ErMg2(10-11) surface in P63/mmc, hexagonal, top layer Er, then ErMg by r2SCAN → work function φ 3.32 eV
GdMoO4(110) surface in I41/amd, tetragonal, top layer 2 O, then GdMo by r2SCAN+U → specific surface energy 0.77 J/m^2
half-Heusler HfCoSb, N dopant on a Sb site, at the allowed chemical potentials that minimize its formation energy by r2SCAN with HSE06 band edges (remark: further charges may be stable) → defect formation energy at the valence band maximum (q = -3) 8.72 eV, defect formation energy at the valence band maximum (q = -4) 9.83 eV
BaGaSnH in P3m1, trigonal, Cr dopant on a Ga site by r2SCAN with HSE06 band edges → number of unpaired electrons in the 0 charge state 3, number of unpaired electrons in the -1 charge state 4, number of unpaired electrons in the -2 charge state 5
SnIr2S5 in P2/m, monoclinic by r2SCAN+rVV10 → closest S–S contact distance 2.24 angstrom, Ir–S nearest-neighbor distance 2.32 angstrom, Sn–S nearest-neighbor distance 2.39 angstrom
WO(P2O7) in C2/m by r2SCAN+rVV10 → P–O nearest-neighbor distance 1.46 angstrom, W–O nearest-neighbor distance 1.69 angstrom
La3TiBi5(10-10) surface in P63/mcm, hexagonal, top layer La, then Bi by r2SCAN+rVV10 → direction-averaged surface stress (tensile positive) 0.5 N/m
Sr2Sn in Pnma, orthorhombic, C dopant on a Sn site, at the allowed chemical potentials that minimize its formation energy by r2SCAN with HSE06 band edges → defect formation energy at the valence band maximum (q = +2) 2.67 eV, defect formation energy at the valence band maximum (q = +1) 2.66 eV, defect formation energy at the valence band maximum (q = 0) 2.38 eV
ordered Mg0.5Hg0.5Se in P-4m2, tetragonal, Mg vacancy, at the allowed chemical potentials that minimize its formation energy by r2SCAN+rVV10 with HSE06 band edges (remark: further charges may be stable) → formation energy with the Fermi level at midgap 1.69 eV
beta-gallium oxide in C2/m, monoclinic, pair made of a S dopant on an O site and an O interstitial by PBE0 (remark: S_O–O_i(+4) can rearrange into a lower defect; S_O–O_i(+4) may not be converged; the host may rearrange around S_O–O_i(+4); S_O(+4) may not be converged; the host may rearrange around S_O(+4)) → complex binding energy (> 0 is attractive) for (S_O-O_i)⁴⁺ from S_O⁴⁺ + O_i⁰ 1.08 eV
Heusler Cu2HfAl(111) surface in Fm-3m, cubic, top layer a half layer of Cu, then Hf and, on the other side, top layer a half layer of Cu, then Al by r2SCAN → mean E_surf 2.03 J/m^2, average of the principal surface stresses (mean of both faces, tension positive) 2.4 N/m
Mg2In2Se5 in P-3m1, trigonal, small electron polaron by r2SCAN+rVV10 (remark: no self-trapped carrier was found) → polaron self-trapping energy 0.00 eV